Computed values

crystal, case, theory, remark, result
Q³ α-cristobalite SiO₂(101) surface (4.9 SiOH nm⁻²), "band of the Si-O stretch of OH bonded to Si (mixed with the bend of OH bonded to Si; motion of the slab's own bonds; the higher in wavenumber of 2 such; 2 modes per cell) at the reacting site after the step O-Ru(C5H5)* + H2O + H2O → O-Ru(OH)* + CpH + H2O (earlier: RuCp2 binds at O-H and loses Cp as CpH), 1.6 nm² cell", PBEsol, the product may have lower forms, average length of the stretching bonds 1.629 Å
single W adatom at an A step (with a square microfacet) of Rh(111), -, transition-state theory on RPBE with PBEsol's prefactor, "the same calculation in r2SCAN+rVV10 missed its lab check on barriers; the adatom is metastable, as it's lower once it enters or rearranges the surface; the prefactor is assumed, and may be tenfold off", "exchange-mediated step-descent rate per path, 25 °C 1.9e+09 s⁻¹; exchange-mediated step-descent rate per path, 100 °C 8.2e+09 s⁻¹; exchange-mediated step-descent rate per path, 250 °C 4.4e+10 s⁻¹; exchange-mediated step-descent rate per path, 400 °C 1.1e+11 s⁻¹"
complex of Mo(SiH₃)I₃ with SiH₃I resulting from gas-phase silyl group transfer between MoI₄ and Si₂H₆, triplet, ωB97M-V//ωB97X-D3(BJ), not checked against measurements, ΔH(298 K) relative to separated reactants -11.4 kJ mol⁻¹
"amorphous Si₄₀O₇₀ (SiOₓ, x = 1.75)", one He atom, PBE0-D3(BJ) on r²SCAN+rVV10 geometries, not checked against measurements; the glass is a bond-switching model; in some cells a structure isn't fully relaxed, "median percolation barrier for diffusion through 5 glass cells, each measured from its deepest site 0.26 eV"
Ru(0001) fully covered with fcc-site H, "C atom (in a molecule with no bond to the surface; bonded to N and 2 C; C-N 1.36 Å, C-C 1.40 to 1.41 Å) of intact adsorbed benzotriazole, coverage 0.99 per nm²", r²SCAN ΔSCF on r²SCAN+rVV10 geometries, "not checked against measurements; a charge-transfer final state, so the main line may lie higher", "core-level C 1s binding-energy shift (relative to C bonded to N and 2 C in gaseous benzotriazole, 1.36, 1.39 and 1.41 Å from its heavy neighbours, after adding the adsorbate-free surface's work function) -1.18 eV; final-state (screening) part of the C 1s shift (relative to C bonded to N and 2 C in gaseous benzotriazole, 1.36, 1.39 and 1.41 Å from its heavy neighbours, after adding the adsorbate-free surface's work function) -1.56 eV"
gaseous Sn(iPr), name: isopropyltin, G0W0@ωB97X-D3(BJ)//ωB97X-D3(BJ), not checked against measurements, "electron binding energy of occupied level 13, numbered downward from the highest with degenerate levels taken together 19.0 eV; electron binding energy of occupied level 14, numbered downward from the highest with degenerate levels taken together 22.3 eV; electron binding energy of occupied level 15, numbered downward from the highest with degenerate levels taken together 24.6 eV"
perovskite BaTiO3, "(001) film clamped to the lattice of LaNiO3, space group P4mm, pseudocubic axes a ≤ b, single domain at 0 K and fixed strain", r²SCAN+rVV10 with PBEsol's Born charges and ε∞, "this method missed its lab check; the cell is polar, so this may be a frozen ferroelectric's response", ⟨εs⟩ 33.7; out-of-plane ε(0) 16.1; static dielectric tensor component εaa 42.5; b-axis static dielectric constant 42.5; static dielectric constant along c 16.1
amorphous In-Zn oxide (In:Zn = 2:1), "O atom (bonded to 3 In; 3.84 Å from the defect) at interstitial H (charge -1; as H on metal; nearest metals Zn at 1.7 Å, In at 1.9 Å, In at 2.7 Å, In at 3.1 Å and In at 3.2 Å)", LAK on r²SCAN geometries, such values missed their lab check; a learned potential made the glass; usually not the lowest form at this charge, ¹⁷O QCC (C_Q) 4.65 MHz